Computed values

Compound & Space group & Functional & Result \\
\hline
barium lanthanum hafnium oxide (Ba2LaHfO6) & C2/m & DFT-r2SCAN & on-site magnetic moment m_La 0.03 μ_B \\
CeNi4Al & Cmmm & DFT-r2SCAN & on-site magnetic moment m_Ce 0.34 μ_B \\
zirconium vanadium oxide (ZrVO4) & I4_1/a & r2SCAN+U & on-site magnetic moment m_V 0.76 μ_B \\
Y-Co-Ni compound Y2Co15Ni2 & R-3m & DFT-r2SCAN & on-site magnetic moment m_Y -0.24 μ_B; on-site magnetic moment m_Ni 0.61 μ_B \\
calcium manganese palladium arsenide (CaMnPdAs2) & I-4m2 & DFT-r2SCAN & on-site magnetic moment m_Mn 3.86 μ_B; on-site magnetic moment m_Pd 0.05 μ_B; on-site magnetic moment m_As -0.07 μ_B \\
La-Ni-Au compound La2Ni15Au2 & R-3m & DFT-r2SCAN & on-site magnetic moment m_La -0.10 μ_B \\
lithium cerium scandium selenide (Li4CeSc3Se8) & R-3m & DFT-r2SCAN & on-site magnetic moment m_Ce 0.99 μ_B \\
potassium sodium manganese chloride (KNa2MnCl6) & P1 & r2SCAN+U+rVV10 & on-site magnetic moment m_Mn 3.80 μ_B \\
Gd2Fe2I & P63/mmc & DFT-r2SCAN & on-site magnetic moment m_Gd 7.37 μ_B; on-site magnetic moment m_Fe -2.43 μ_B \\
CeCmV2O8 & I-4m2 & r2SCAN+U & on-site magnetic moment m_Ce 0.93 μ_B; Cm magnetic moment 6.47 μ_B \\
cesium gold plutonium sulfide (CsAuPuS3) & Cmcm & r2SCAN+rVV10 & on-site magnetic moment m_Au -0.07 μ_B; on-site magnetic moment m_Pu 4.14 μ_B \\
calcium yttrium technetium oxide (Ca2YTcO6) & P2_1/c & DFT-r2SCAN & on-site magnetic moment m_Tc 1.14 μ_B \\